First-principles data

r²SCAN run on Ca8RuAg2 (No. 8) finished: ρ × λ (worst axis) = 36.6 ×10⁻¹⁶ Ω m²
r²SCAN run on ScFeNi2C (P4/mmm) finished: ρ × λ (worst axis) = 15.6 ×10⁻¹⁶ Ω m²
r²SCAN run on BaAgRu2O8 (No. 12) finished: ρ × λ (worst axis) = 192 ×10⁻¹⁶ Ω m², spin polarization of the current = 100 %
r²SCAN run on CrRh4ZnGa2 (P4/mmm) finished: ρ × λ (worst axis) = 25.6 ×10⁻¹⁶ Ω m²